Computed values

[PET-MAD-S 1.6 (machine-learned potential)] stannite Cu2CdGeSe4(100), film 11.5 angstroms in thickness: γ_surf = 0.70 J m-2
[HSEsol] Na4TlI5(100) (space group Immm), film 9.1 angstroms in thickness: calculated band gap Eg = 3.63 eV